Computed values

Formula, Symmetry, System, Functional, Remark, ¹⁷O isotropic hyperfine coupling constant [MHz], Anisotropic ¹⁷O hyperfine coupling constant b (A∥ = a + 2b) [MHz], ¹⁷O quadrupole coupling constant [MHz], Spin density integrated over the atom's Voronoi cell [electrons]
HfO2, Pca21, "Sr on Hf's site next to Sr on Hf's site, charge -1, spin 1/2, about C1 symmetry, nucleus: O with 1 O at 2.06 Å, 2 Hf at 2.09 to 2.10 Å and 1 Sr at 2.33 Å, with the most spin", PBEsol on HSE06 geometries, the electron may be partly the host's own, -37.9, -80.5, -7.66, 0.508
zircon-type hafnium silicate, -, "H–B complex (H_i–B_Si), charge +1, spin 1/2, about C1 symmetry, nucleus: O with 1 B at 1.55 Å and 2 Hf at 2.33 to 2.46 Å, with the most spin", PBEsol on HSE06 geometries, -, -24.2, -84.1, -6.98, 0.566